DFT (PBE) predicts that a neutral O vacancy defect in zircon (ZrSiO<sub>4</sub>) (36-atom supercell, referenced to the pure elements) (remark: doubtful: it includes the strain energy of another functional's geometry) has a ΔE<sub>f</sub> of 5.29 eV.

PET-OMAD-S (machine-learned potential) gives orthorhombic Ti<sub>2</sub>VMoN<sub>2</sub> (Imm2, no. 44) a bulk modulus B<sub>0</sub> of 198 GPa.